Calculations on oxygen vacancy in low-density amorphous InGaZnO4 (5.24 g/cm³) (Fermi level at the conduction band minimum, against ½O2) with DD-PBE0 (remark: a learned potential made the glass; not checked against measurements) yield a standard deviation of the formation energy over sites, charge state +2 of 0.66 eV and a standard deviation of the formation energy over sites, charge state 0 of 0.44 eV.

Calculations on substitutional F at the O site in a-InGaZnO with In:Ga:Zn = 1:2:1 (Fermi level at the conduction band minimum, against ½F2 and ½O2) with HSE06 (relaxed in HSE06) (remark: a learned potential made the glass; not checked against measurements; some of its traps are shallow in r2SCAN, and may ionise in a larger cell) yield a standard deviation of the formation energy over sites, charge state -1 of 0.34 eV.